First-principles data

r2SCAN+rVV10 run on Ti4Co3Ni (Amm2) (remark: doubtful: the cell and its end members may not have kept one structure) finished: mixing energy relative to TiCo and TiNi in the Cmcm structure = 17.92 meV per atom